BaSr2Ca3 (P4/mmm) / PBEsol / mean atomic volume: 47 Å³/atom
hexagonal BiPO4 (P3121), Sb substituting for P, 1 in 6 / rev-vdW-DF2 / theoretical widest DOS gap near the Fermi level E_F: 2.966 eV / theoretical HOMO-LUMO energy gap ΔE_HL: 2.966 eV; vs measured: undoped BiPO4 (phase not stated): optical gap = 4.2 eV (Tauc-type extrapolation, hydrothermal powder, UV-Vis diffuse reflectance)
InPd2 (C2/m) / PET-OMAD-S (machine-learned potential) / K_0: 147 GPa
laitakarite (Bi4Se3) / HSE12s / theoretical HOMO-LUMO energy gap ΔE_HL: 0.000 eV
MoZrN2 (Pnma) / r²SCAN+SOC (remark: doubtful: it includes the strain energy of another functional's geometry) / ΔE_f: -1.3 eV per atom
ordered CdS0.25Se0.5Te0.25(100) surface (I-42m), thickness t = 15.3 Å / r²SCAN+D4 (remark: doubtful: it includes the strain energy of another functional's geometry) / surface formation energy: 0.8 J m⁻²
MoNb2TaS8 (Pmm2), neutral vacant S site (site 3 of 4), 24 atoms per supercell, pure elements as reference / HSE06+D3(BJ) (remark: doubtful: it includes the strain energy of another functional's geometry) / defect formation energy: 3.6 eV
La2GeBr2 (P-3m1), neutral Br self-interstitial, 35 atoms per supercell, pure elements as reference / r²SCAN+D3(BJ) / defect formation energy: -0.8 eV
ordered Ta0.25Nb0.75P (Cm) / PBEsol / mean atomic volume: 15 Å³/atom
TiAg2K2Se4 (C222), Ca-for-K substitution, 1/8 substitution / PBEsol0 / theoretical widest DOS gap near the Fermi level E_F: 1.301 eV / theoretical HOMO-LUMO energy gap ΔE_HL: 1.034 eV / net magnetic moment of the simulation cell (spin only): 1 μ_B / highest spin magnetic moment among all atomic sites: 0.412 μ_B
IrB, (100) thin film, ~8 Å thick, outermost Ir replaced by Pt / LDA / work function φ: 5.4 eV
MoW5(110) surface (C2/m), thickness t = 6.0 Å / r2SCAN / nearest-neighbor distance averaged over all atoms: 2.566 Å / film thickness (nucleus to nucleus): 4.564 Å / smallest interatomic separation: 2.539 Å
Sn3Cu2AuNi6 (I4/mmm), neutral Sn-on-Cu antisite, 24 atoms per supercell, pure elements as reference / SevenNet-0 (machine-learned potential) (remark: doubtful: it relaxed to a cell whose proportions differ from the given one's by over 8%) / defect formation energy: 0.8 eV
ZnAgAu2Sc2Mg2 (P-4m2), neutral Au-on-Zn antisite, 32-atom supercell / rMS-RPBEl / DOS within ~0.4 eV of E_F: 0.501 states/eV per atom
GaNiNb4 (P4/mcc), neutral vacant Ga site, 24-atom supercell / r2SCAN / DOS within ~0.4 eV of E_F: 0.969 states/eV per atom
Ga3PAs2 (Pm) / r2SCAN / K_0: 78 GPa